Calculated properties

## bare Ru(0001), tetrakis(dimethylamido)hafnium adsorbed on a full inhibitor layer of CF3COOH (bound by CF3COOH → C2O2F3* + ½ H2; 6.3 per nm²), less one molecule per cell,, 1.57 nm² cell, gas at 10 Pa
transition-state theory on r²SCAN+rVV10 results
remark: not checked against measurements; the adsorbed precursor is ionized, so this holds only at about one per cell; with estimated vibrations
log10 of the equilibrium fractional coverage by the intact molecule at 250 °C, ignoring reactions: -7.6

## amorphous Al2O3 with 7.2 OH per nm², MoCl5 adsorbed on a full inhibitor layer of (dimethylamino)trimethylsilane (bound by SiMe3(NMe2) + H* → SiC3H9* + C2H7N; 2.7 per nm²), less one molecule per cell,, 1.11 nm² cell, gas at 10 Pa
transition-state theory on optB88-vdW//r²SCAN+rVV10 results
remark: not checked against measurements; one patch of a glass that a learned potential made; the slab has a lower form; with estimated vibrations
log10 of the equilibrium fractional coverage by the intact molecule at 400 °C, ignoring reactions: -1.3

## a-Si3N4 with an areal density of 4.3 per nm² for NH2 and 4.3 per nm² for NH, HfCl4 adsorbed on a full inhibitor layer of benzoic acid (bound by PhCOOH + NH2* → C7H5O2* + NH3; 4.3 per nm²), supercell area 1.16 nm², p_gas = 10 Pa
transition-state theory on optB88-vdW//r²SCAN+rVV10 results
remark: not checked against measurements; one patch of a glass that a learned potential made; the slab has a lower form; with estimated vibrations
log10 of the equilibrium fractional coverage by the intact molecule at 250 °C, ignoring reactions: -8.3

## OH-terminated amorphous HfO2 (6.7 OH nm⁻²), trichloro(cyclopentadienyl)hafnium adsorbed, supercell area 1.19 nm², p_gas = 10 Pa
transition-state theory on ωB97M-V//r²SCAN+rVV10 results
remark: not checked against measurements; one patch of a glass that a learned potential made
log10 of the equilibrium fractional coverage by the intact molecule at 250 °C, ignoring reactions: 0.0

## clean (110) surface of molybdenum, MoO2Cl2 adsorbed on a full inhibitor layer of butylamine (bound by BuNH2 → C4H10N* + ½ H2; 5.9 per nm²), less one molecule per cell,, supercell area 1.54 nm², p_gas = 10 Pa
transition-state theory on rev-vdW-DF2//r²SCAN+rVV10 results
remark: not checked against measurements; it binds more strongly between the inhibitors; the adsorbed precursor is ionized, so this holds only at about one per cell; with estimated vibrations
log10 of the equilibrium fractional coverage by the intact molecule at 400 °C, ignoring reactions: -7.2

## clean (110) surface of tungsten, bis(ethylcyclopentadienyl)ruthenium adsorbed on a full inhibitor layer of aniline (bound by aniline → C6H6N* + ½ H2; 2.0 per nm²), less one molecule per cell,, supercell area 1.48 nm², p_gas = 10 Pa
transition-state theory on optB88-vdW//r²SCAN+rVV10 results
remark: not checked against measurements; with estimated vibrations
log10 of the equilibrium fractional coverage by the intact molecule at 250 °C, ignoring reactions: 0.0

## OH-terminated amorphous SiO2 (4.1 OH nm⁻²), (cyclopentadienyl)indium adsorbed, supercell area 1.45 nm², p_gas = 10 Pa
transition-state theory on r²SCAN+rVV10 results
remark: not checked against measurements; one patch of a glass that a learned potential made; the reference surface relaxed to a lower form; the slab has a lower form
log10 of the equilibrium fractional coverage by the intact molecule at 250 °C, ignoring reactions: -4.6

## bare TiN(100), MoO2Cl2 adsorbed on a full inhibitor layer of acetylacetone (enol) (bound by Hacac → C5H7O2* + ½ H2; 3.4 per nm²), 1.78 nm² cell, gas at 10 Pa
transition-state theory on optB88-vdW//r²SCAN+rVV10 results
remark: not checked against measurements; the adsorbed precursor is ionized, so this holds only at about one per cell; with estimated vibrations
log10 of the equilibrium fractional coverage by the intact molecule at 400 °C, ignoring reactions: -5.4